Computed values

[r2SCAN] hexagonal KH (P63/mmc): total (electronic + ionic) dielectric constant = 6.9
[HSE06] CoNi5 (P-6m2): net spin moment = 1.04 μ_B/atom